Calculated properties

We ran ωB97M-V/C-PCM//B3LYP-D4 on the aqueous cleavage of the Si-Si bond of Si(SiH3)2(OH)-SiH3 (a cluster model of silicon) by F⁻ with NH4⁺ (3 further explicit waters, etchant at 1 mol/L, its parts already together, associative path) (remark: this method missed its lab check) and found that its Gibbs energy barrier at 25 °C (largest rise from the reactants or any minimum reached first) is 62.8 kJ/mol and its log10 of the Eyring rate per bond in s⁻¹ (25 °C, 1 mol/L of preassociated etchant) is 1.8.